NaO in P31m, no. 157 | DFT (LDA) | calculated widest gap near the Fermi level: 1.702 eV | calculated gap between filled and empty levels: 1.702 eV
ScNbSe2Te2, Sc-site Sn (Sn_Sc) in a sheet, 25% Sn doping | DFT-PBE | work function: 5.11 eV
Zr3CN2 in P-3m1, no. 164, N-site O (O_N), sublattice concentration 1/8 | DFT-PBEsol | lattice constant a: 3.255 Å | lattice constant c: 7.927 Å | mean distance from the doped site to its 6 nearest neighbours: 2.354 Å | change in volume per atom: 0.057 %
Nb2AsP in Pc, (010) surface, 9.6 Å film | DFT-r2SCAN | electron affinity: 3.90 eV
zinc-blende GaN (110), slab thickness = 6.4 Å | PBEsol+D3(BJ) | ionization potential: 5.89 eV [experimental value: GaN (P63mc): ionisation energy = 7.5 eV (p-type; sum of electron affinity and band gap)]
wurtzite CdO in P63mc, (11-20) surface, 7.3 Å film | PBE+D3 (remark: doubtful: it includes the strain energy of another functional's geometry) | surface energy: 1.01 J/m² [experimental value: CdO (Fm-3m): mean surface energy = 0.5 J/m² (rough surface enthalpy from heat of dissolution of powder, heat of solution calorimetry)]
Mg2Y Laves phase (10-10), slab thickness = 15.6 Å | DFT-PBEsol | mean distance to the nearest neighbour: 3.101 Å | distance between the film's outermost nuclei: 14.16 Å | shortest distance between two atoms: 2.892 Å
Li3In (110) in Fm-3m, no. 225, slab thickness = 9.4 Å | DFT-PBEsol (remark: doubtful) | density of states within about 0.2 eV of the Fermi level: 0.437 states/eV per atom
TiS3 in P21/m, Sc substituting for Ti, 12.5% Sc | PBE+D3(BJ) | calculated widest gap near the Fermi level: 0.219 eV | calculated gap between filled and empty levels: 0.000 eV [experimental value: undoped TiS3 (P21/m): band gap = 1.3 eV]
NaBa3Ru2O9 in P63/mmc, no. 194, Ba-site La (La_Ba) (site 1 of 2), sublattice concentration 1/6 | DFT-HSE06 (remark: not the ground state; doubtful) | calculated widest gap near the Fermi level: 0.920 eV
BaCl2, (110) film, about 10 Å thick, with Pb for the outermost Ba | DFT-PBE | ionization potential: 6.81 eV
CuO, (101) surface slab, thickness ~8 Å, S replacing the outermost O atoms | DFT-PBEsol | net magnetic moment: 0.05 μB per atom
SiGe in Amm2, under -1.2% of biaxial strain in the (100) plane ({110} on the underlying cubic axes) | DFT-PBE | calculated widest gap near the Fermi level: 0.366 eV | calculated gap between filled and empty levels: 0.366 eV [experimental value: Si0.5Ge0.5 (alloy, amorphous): optical gap = 1.43 eV (film, hydrogenated a-Si,Ge:H, about 50 at.% Ge, magnetron sputtered, Tauc plot)]
InAlO3 in Cc, no. 9 | MACE-MPA-0 (machine-learned potential) | lowest optical phonon at the zone centre (negative if imaginary): 97.29 cm⁻¹
KFeCl3 in Pnma, (001) surface, 14.2 Å film | DFT-PBEsol | largest spin moment on one atom: 3.417 μB
In4AlAs5 (100) in I-4m2, no. 119, slab thickness = 6.4 Å | DFT-r2SCAN | electron affinity: 4.63 eV
MgZnSi2O6 in R3, no. 146 | HSE06@PBE | calculated widest gap near the Fermi level: 6.921 eV | calculated gap between filled and empty levels: 6.921 eV
Au4Cu in R-3m, no. 166 | DFT-PBE | lattice constant a: 2.917 Å | lattice constant c: 34.49 Å | density: 16.69 g/cm³ | mean distance to the nearest neighbour: 2.776 Å | shortest distance between two atoms: 2.682 Å
MgZn3O4 (010) in Amm2, no. 38, slab thickness = 7.9 Å | PBE+D3(BJ) | ionization potential: 5.86 eV
AgAuSSe in R3m, (11-20) surface, 4.0 Å film | PET-OMat-S (machine-learned potential) | surface energy: 0.03 J/m²
CdZn2Se3 in P3m1, no. 156, Cd-site Ga (Ga_Cd) (site 2 of 2), sublattice concentration 1/6 | DFT-r2SCAN | lattice constant a: 4.084 Å | lattice constant c: 20.45 Å | mean distance from the doped site to its 4 nearest neighbours: 2.547 Å | change in volume per atom: -0.281 %
HfSn2S5Se in Cm, no. 8 | PET-OMat-S+D3(BJ) (machine-learned potential) | volume: 22.9 Å³ per atom
HfTi in C2/m | DFT-r2SCAN (remark: doubtful: it includes the strain energy of another functional's geometry) | formation energy: 0.05 eV per atom
AlBN2, two-dimensional crystal | MS2 | ionization potential: 5.45 eV
GeSiO4 in C2221, no. 20, Si-site Fe (Fe_Si), sublattice concentration 1/4 | DFT-r2SCAN | net spin moment of the cell: 4 μB | largest spin moment on one atom: 3.232 μB
MgS (10-10) in P63mc, no. 186, slab thickness = 6.9 Å | HSE06@PBE | calculated band gap: 4.19 eV
Ga2SeS (110) in Pmn21, no. 31, slab thickness = 10.4 Å | DFT-PBEsol | calculated band gap: 1.39 eV
V10B4PbSi in I422, no. 97 | LAK (remark: doubtful: it includes the strain energy of another functional's geometry) | energy of mixing from V5B2Si and V5B2Pb in the I4/mcm structure: 24.02 meV/atom
TaMoS3Se in P3m1, no. 156, S-site I (I_S) (site 1 of 3), sublattice concentration 1/12 | DFT-r2SCAN (remark: doubtful: it includes the strain energy of another functional's geometry) | substitution energy: 0.52 eV
NbSi2, (0001) surface slab, thickness ~9 Å, Ti replacing the outermost Nb atoms | DFT-PBEsol | density of states within about 0.2 eV of the Fermi level: 0.762 states/eV per atom
rock-salt PbSe in Fm-3m, (001) surface, 9.3 Å film | DFT-r2SCAN (remark: doubtful: it includes the strain energy of another functional's geometry) | surface energy: 0.28 J/m²
PbSnS2 in Amm2, no. 38, neutral S monovacancy (V_S) (5-fold site), 24 atoms per supercell | r²SCAN+rVV10 | mean outward shift of the defect site's first shell of neighbours: -0.115 Å | largest shift of a host atom: 0.469 Å